{"compound": "In3Al3SbP5", "space_group": "Cm, monoclinic", "method": "HSE06", "remark": "doubtful: it includes the strain energy of another functional's geometry", "enthalpy of mixing ΔH_mix from the R3m end members InAlSb2 and InAlP2 [meV atom⁻¹]": 9.224}
{"compound": "InAlSbP", "space_group": "Cm, monoclinic", "method": "PBEsol+D3(BJ)", "remark": "doubtful: it includes the strain energy of another functional's geometry", "enthalpy of mixing ΔH_mix from the R3m end members InAlSb2 and InAlP2 [meV atom⁻¹]": 19.06}
{"compound": "In3Al3Sb5P", "space_group": "Cm, monoclinic", "method": "PBEsol+D3(BJ)", "remark": "doubtful: it includes the strain energy of another functional's geometry", "enthalpy of mixing ΔH_mix from the R3m end members InAlSb2 and InAlP2 [meV atom⁻¹]": 9.345}